Crystal & Space group & Method & Magnetic moment per atom [μB per atom] \\
\hline
SiC & Pmn21 & r2SCAN & 0.00 \\
Cs$_2$Pd$_3$PtSe$_6$ & R-3m & r2SCAN & 0.00 \\